| Crystal | Space group | System | Theory | Remark | Result |
|---|---|---|---|---|---|
| beta-Si3N4 | P63/m | vacancy of N, charge +1, on the N site with 3 Si at 1.73 Å, atom: Si with 3 N at 1.72 Å, 1.7 Å from the defect | HSE06 ΔSCF on r2SCAN geometries | such values missed their lab check; the frozen core may make Si's shifts 10 to 20% too large | core-level Si 2p binding-energy shift (relative to the perfect crystal) 0.59 eV |
| copper | Fm3̄m, cubic | substitutional-interstitial Cl-O pair (Cl on the Cu site), 108-atom host supercell | RPBE on rescaled r2SCAN geometries | not checked against measurements | binding energy (of the most stable configuration found, positive if they attract) 0.444 eV |